[PET-OMat-S (machine-learned potential)] Sr3ZnFe2O6 in P4/mmm: mean atomic volume = 14.3 Å^3/atom